GGA-PBEsol run on RuPtNi2Al2 in P4mm finished: volume = 12.5 Å³ per atom